Computed values

crystal  symmetry  case  functional  remark  result
HgRhNiIn  F-43m  -  HSE06  -  computed band gap 0.00 eV
CuTa5  Cmmm  -  EAM (force field)  -  volume 17.1 Å³ per atom
Cl5FFr2GaNa  I4mm  +3.6% shear strain between [110] and [001]  r²SCAN  -  lowest optical phonon at the zone centre (negative if imaginary) 25.83 cm⁻¹; mean electronic relative permittivity 2.827; long-wavelength refractive index (mean over directions) 1.681
BFeY  P4/nmm  -  r²SCAN  -  volume 15.9 Å³ per atom
AlGeNi  P4/nmm  -  r²SCAN  -  lattice constant a 3.948 Å; lattice constant c 5.495 Å; density 6.138 g/cm³; mean distance to the nearest neighbour 2.471 Å
Au2Cl3HgI  P1  -  PBEsol  doubtful: it relaxed to a cell whose proportions differ from the given one's by over 8%; without LO-TO splitting  highest zone-center phonon 325 cm⁻¹
Li2BiSbSe4  P2/m  -  r²SCAN+D3(BJ)  -  electron effective mass 0.21 electron masses
Cs2Li2SeTe  P4mm  -  SevenNet-0 (machine-learned potential)  -  elastic constant C44 10.07 GPa; Poisson's ratio (Hill average) 0.257; longitudinal speed of sound in a polycrystal 2.693 km/s; transverse speed of sound in a polycrystal 1.541 km/s; elastic Debye temperature 159.3 K